{"compound": "Ga6NP2As3", "space_group": "Cm, monoclinic", "method": "r2SCAN", "mean nearest-neighbour (NN) separation for gallium [Å]": 2.194}